Calculated properties

r²SCAN+rVV10 run on PbPdPaSe3 (P2_1/m) finished: mean atomic volume = 26.1 Å3/atom